* amorphous InGaZnO4, O atom (neighbours Ga at 1.86 Å (which has 4 O), Ga at 1.92 Å (5 O), Zn at 2.20 Å (5 O), In at 2.22 Å (6 O)), defect-free, quenched sample 3: LAK ΔSCF on r2SCAN geometries (remark: not checked against measurements; a learned potential made the glass) XPS chemical shift ΔE_b of the O 1s level relative to its mean in the defect-free film 0.38 eV
* α-cristobalite SiO2(101) slab with single (Q3) silanols at a coverage of 4.9 nm⁻², O atom (in C8H8O2Ru; bonded to C; accepting an H bond from O; one of 2 alike) of the adsorbed product of the step Ru(chd)(CO)3 → Ru(chd)(CO)2* + CO (chd = 1,3-cyclohexadiene), adsorption density 0.61 nm⁻²: r2SCAN ΔSCF on r2SCAN+rVV10 geometries (remark: not checked against measurements; the product may have lower forms) core-level O 1s binding-energy shift (relative to O bonded to C in gaseous Ru(chd)(CO)3) -0.95 eV, initial-state part of the O 1s shift (relative to O bonded to C in gaseous Ru(chd)(CO)3) -0.25 eV, final-state (screening) part of the O 1s shift (relative to O bonded to C in gaseous Ru(chd)(CO)3) -0.70 eV